Calculations on Cs$_{3}$LiPu$_{2}$Se$_{6}$ (space group C2/m) with DFT-HSE06 yield a calculated bandgap energy of 1.2 eV.

Calculations on Na3CePa2Se6 (space group C2/m) with r2SCAN+rVV10 yield a calculated bandgap energy of 0.0 eV.